BaSm2PtO5 (P4/mbm)
functional: DFT-r2SCAN
remark: 4f moments left out
net magnetic moment μ: 0.00 μB/atom

MgP₂ (P4₁2₁2)
functional: r2SCAN+rVV10
net magnetic moment μ: 0.00 μB/atom

Ba₂CuO₃ (Immm)
functional: r2SCANh
net magnetic moment μ: 0.00 μB/atom

PdAu3Be4 (Im-3m)
functional: DFT-r2SCAN
net magnetic moment μ: 0.00 μB/atom

Mg15NiO16 (R-3m)
functional: r2SCAN+U
remark: the magnetic order is undecided
net magnetic moment μ: 0.06 μB/atom

Nb₁₂RhGe₃ (Fm3̄)
functional: DFT-r2SCAN
net magnetic moment μ: 0.00 μB/atom

BaLaTi₂O₅N (Pmc2₁)
functional: DFT-r2SCAN
net magnetic moment μ: 0.00 μB/atom

Be₂Si₅H₁₀ (P1̄)
functional: DFT-r2SCAN
net magnetic moment μ: 0.00 μB/atom

Na4Au2O (I4/mmm)
functional: DFT-r2SCAN
net magnetic moment μ: 0.00 μB/atom

PtGeS (Pca2₁)
functional: DFT-r2SCAN
net magnetic moment μ: 0.00 μB/atom

BaCoN (Pnma)
functional: DFT-r2SCAN
net magnetic moment μ: 0.00 μB/atom

Rb₂BaGeTe₄ (P1)
functional: r2SCAN+rVV10
net magnetic moment μ: 0.00 μB/atom

Cs₂Hf₃O₆(O₂) (P2₁/m)
functional: r2SCAN0
net magnetic moment μ: 0.00 μB/atom

Ba₂PbTiO₆ (Fm3̄m)
functional: DFT-r2SCAN
net magnetic moment μ: 0.00 μB/atom

aluminium tantalate (AlTaO₄) (I4₁/a)
functional: DFT-r2SCAN
net magnetic moment μ: 0.00 μB/atom

NaBa₄Be₂Zr₂B₆O₁₈ICl₂ (P4₂nm)
functional: DFT-PBEsol
net magnetic moment μ: 0.00 μB/atom